Simulation summary

Crystal & Symmetry & System & Functional & Remark & Result \\
\hline
Cr$_2$FeO$_4$ & Cmcm, no. 63 & neutral chromium vacancy defect (VCr), periodic cell with 42 atoms & DFT-PBEsol & doubtful: the moment doesn't fit the electron count, so bands are partly filled on this k-mesh & density of states within about 0.4 eV of the Fermi level 0.387 states/eV per atom; spin polarisation near the Fermi level -7.13 %; net spin moment of the cell 3.172 μB; largest spin moment on one atom 3.531 μB \\
Mg$_2$La$_3$Sr & P4/mmm, no. 123 & - & DFT-r2SCAN & - & density of states within about 0.4 eV of the Fermi level 1.135 states/eV per atom \\
In$_2$SbSe & P4/mmm, no. 123 & tin substitutional on indium (SnIn) (next to 2 Sb and 4 Se), substitution level 1/16 & DFT-HSE06 & - & density of states within about 0.4 eV of the Fermi level 0.273 states/eV per atom \\
NbBaP$_2$O$_8$ & C2/m, no. 12 & chlorine substitutional on oxygen (ClO) (site 2 of 3), substitution level 1/24 & DFT-HSE06 & doubtful: the average over energy may be far from the value at the Fermi level itself, and can even change the other way & density of states within about 0.4 eV of the Fermi level 0.174 states/eV per atom \\
Al$_2$Zn$_4$Ag$_3$ & C2/m, no. 12 & neutral zinc vacancy defect (VZn) (next to 6 Ag, 2 Al and 4 Zn), periodic cell with 36 atoms & DFT (LDA) & - & density of states within about 0.4 eV of the Fermi level 0.310 states/eV per atom \\
Cu$_6$AuMn & P$\bar{6}$m2, no. 187 & neutral copper vacancy defect (VCu) (site 1 of 2), periodic cell with 24 atoms & WC & not the ground state & density of states within about 0.4 eV of the Fermi level 0.430 states/eV per atom; spin polarisation near the Fermi level -27.28 %; net spin moment of the cell 12.09 μB; largest spin moment on one atom 3.880 μB \\
PtBaN & P4$_2$/mmc, no. 131 & - & DFT-r2SCAN & - & density of states within about 0.4 eV of the Fermi level 0.292 states/eV per atom \\
AgSr$_2$GeSi$_2$ & Fmmm, no. 69 & - & r2SCAN+D3(BJ) & - & density of states within about 0.4 eV of the Fermi level 0.190 states/eV per atom \\
CsCl-type RhIn & Pm-3m & - & DFT-r2SCAN & - & density of states within about 0.4 eV of the Fermi level 0.485 states/eV per atom \\
Al$_3$Ag$_4$ & Immm, no. 71 & neutral interstitial nitrogen ($\mathrm{N_{i}}$), periodic cell with 35 atoms & r2SCAN+D4 & - & density of states within about 0.4 eV of the Fermi level 0.259 states/eV per atom \\
V$_3$NbTa$_2$N$_6$ & P$\bar{6}$, no. 174 & neutral vanadium antisite on the tantalum site (site 2 of 2), periodic cell with 36 atoms & mBEEF & - & density of states within about 0.4 eV of the Fermi level 0.272 states/eV per atom \\
AlGaPdRu & F$\bar{4}$3m, no. 216 & - & vdW-DF-cx & - & density of states within about 0.4 eV of the Fermi level 0.390 states/eV per atom \\
PdCa$_2$O$_4$ & Fd$\bar{3}$m, no. 227 & - & N12 & - & density of states within about 0.4 eV of the Fermi level 1.024 states/eV per atom; highest zone-centre vibration of the computed cell 558.7 cm⁻¹ \\
Pt3Ni4Ge4 & P3m1 & neutral Pt vacancy (14-fold site), 33-atom cell & DFT-HSE06 & - & density of states within about 0.4 eV of the Fermi level 0.318 states/eV per atom \\
Pd3In7 & Im-3m & As substituting for Pd, 1 in 12 & DFT-PBEsol & doubtful & density of states within about 0.4 eV of the Fermi level 0.262 states/eV per atom \\
Al$_3$Mo$_2$V$_2$ & R$\bar{3}$m, no. 166 & tantalum substitutional on molybdenum ($\mathrm{Ta_{Mo}}$), substitution level 1/8 & DFT-PBEsol & - & density of states within about 0.4 eV of the Fermi level 0.624 states/eV per atom \\